elementary step Mo(OH)Cl4* + * → MoCl4* + OH* on Si-terminated Mo5Si3(110) / r²SCAN+rVV10//rev-vdW-DF2 (remark: this method puts whole depositions too far uphill; a bond is so stretched that an adsorbate may be little more than its pieces) / reaction energy (each species adsorbed separately): -0.41 eV
Ru(0001) fully covered with fcc-site H, O atom (bonded to S, and to Ru of the surface) of intact adsorbed SO2, θ = 0.99 nm⁻² / r²SCAN ΔSCF on r²SCAN+rVV10 geometries (remark: a bond of the surface opens) / core-level O 1s binding energy (from the Fermi level, calibrated to one measured line): 530.21 eV
amorphous In-Ga-Zn-O (In:Ga:Zn = 1:1:2), Zn atom (with a share of the trapped electrons; neighbours O at 1.97, 2.01 and 2.49 Å; nearest metal Ga at 2.58 Å; 1.67 Å from the defect) at an O vacancy with one H 2.2 Å away (charge -1; as H on metal; the missing O was bonded to 2 Ga and 1 Zn; the metals nearest to the vacant site are Ga at 1.6 Å, Zn at 1.7 Å, Ga at 2.7 Å, Zn at 3.1 Å and Zn at 3.2 Å) / HSE06 ΔSCF on r²SCAN geometries (remark: not checked against measurements; a learned potential made the glass; metals trap two of the electrons, and in HSE06 such forms are almost never as stable as charge +1; includes a lasting rearrangement of the glass; without the cell's charged background, about 0.2 eV higher per unit of positive charge) / core-level Zn 2p binding-energy shift (relative to its element's mean in the defect-free film): 0.09 eV
Si(111) with a full monolayer of OH groups in on-top sites, band of the torsion of OH bonded to Si (the higher in wavenumber of 2 such; one mode per cell) at the reacting site after the step O-H* + MoO2Cl2 → O-MoO2Cl* + HCl, lateral cell size 1.2 nm² / r²SCAN+rVV10 (remark: not checked against measurements; an idealized termination; the product may have lower forms) / infrared intensity (per cell, field normal to the surface): 0.7 km/mol
wurtzite ZnO, technetium on the zinc site, charge +1, spin 2, about Cs symmetry, nucleus: Zn with 4 O at 1.93 to 2.03 Å, 2.99 Å from the atom with the most spin, mean of 2 alike / PBEsol on HSE06 geometries (remark: the isotropic part lacks core polarization) / isotropic ⁶⁷Zn hyperfine coupling a: 5.96 MHz / axial ⁶⁷Zn hyperfine coupling b (A∥ = a + 2b): 0.12 MHz
bilayer with ZrS2 below and HfSSe above, AbC CaB stacking, HfSSe layered Se-Hf-S from the bottom, stacking notation starts at the bottom, capitals mark anions, common in-plane lattice imposed on the layers / HSE06-D3(BJ) on r²SCAN+rVV10 geometries (remark: not checked against measurements) / electrostatic potential step (vacuum above minus below): 68.0 mV
a-Al2O3 with F coverage of 7.2 nm⁻², F atom (bonded to 2 Al of the surface; F-surface Al 1.90 to 1.91 Å) of reacted F2 (split into 2 × F (on Al)), θ = 0.90 nm⁻² / PBEsol ΔSCF on r²SCAN+rVV10 geometries (remark: its lab check passed, but had no case like this; one small patch, and a learned potential made the glass; the surface is metastable, as it has a lower form; other products may be lower) / core-level F 1s binding energy (from the vacuum level of the adsorbate-free surface, calibrated to one measured line): 691.62 eV
the reaction AlH2F* → AlHF* + H* on Al-terminated NiAl(100) / rev-vdW-DF2 / Al-H distance in the transition state (breaking bond): 3.10 Å / magnitude of the transition state's imaginary frequency (rigid slab): 405 cm-1 / net Bader charge on the adsorbate in the transition state: -1.39 e / zero-point correction to the forward barrier: -0.07 eV